{"compound": "CdCs₂SbH", "space_group": "No. 11", "method": "TASK", "median energy of the optical transitions [eV]": 5.214}
{"compound": "Zr₂Hf₂S₇Se", "space_group": "No. 156", "method": "MACE-MPA-0+D3(BJ) (machine-learned potential)", "remark": "without LO-TO splitting", "highest zone-center phonon [cm-1]": 329}
{"compound": "HgCdGe₂P₃As", "space_group": "No. 1", "method": "r²SCAN", "onset of strong absorption (10 per μm) [eV]": 1.691, "reflectance at 589 nm [%]": 43.16, "refractive index at 589 nm": 4.225, "extinction coefficient at 589 nm": 1.560, "refractive index at 193 nm": 1.454, "extinction coefficient at 193 nm": 2.342}
{"compound": "FeWB₂", "space_group": "No. 62", "method": "GGA-PBEsol", "volume [Å³/atom]": 9.1}
{"compound": "VCo", "space_group": "No. 221", "system": "+1% uniaxial strain along [110], other dimensions held", "method": "GGA-PBEsol", "orbital moment of the most magnetic element [μB]": 0.038, "energy relative to the unstrained cell [meV/atom]": 1.062, "uniaxial stress, positive in tension [GPa]": 3.256}
{"compound": "Co4Pt3", "space_group": "I4/mmm", "method": "MACE-MPA-0 (machine-learned potential)", "remark": "doubtful: the cell is unstable against strain in DFT", "bulk modulus [GPa]": 240}
{"compound": "RuMoGe", "space_group": "No. 187", "method": "MACE-MPA-0 (machine-learned potential)", "shear modulus (Hill average) [GPa]": 62.84, "Young's modulus (Hill average) [GPa]": 176.4, "elastic constant C11 [GPa]": 441.6, "elastic constant C12 [GPa]": 350.4, "elastic constant C13 [GPa]": 171.5, "elastic constant C33 [GPa]": 481.0}
{"compound": "AlInTeSe₂", "space_group": "No. 8", "method": "HSE12s", "electron effective mass [m_e]": 0.16}
{"compound": "Au₂Ag₅", "space_group": "No. 139", "system": "+1% biaxial strain in the (100) plane", "method": "EAM (force field)", "energy relative to the unstrained cell [meV/atom]": 1.628, "mean in-plane stress, positive in tension [GPa]": 1.506}
{"compound": "AlNiPdTi", "space_group": "No. 187", "system": "-2% biaxial strain in the (10-10) plane", "method": "GGA-PBEsol", "volume [Å³/atom]": 13.9}
{"compound": "ordered Si₂.₅Ge₁.₅C", "space_group": "No. 160", "method": "PET-OMAD-S (machine-learned potential)", "formation energy [eV/atom]": 0.30}
{"compound": "YLaNa₂Se₄", "space_group": "No. 10", "method": "HSE", "volume [Å³/atom]": 27.1}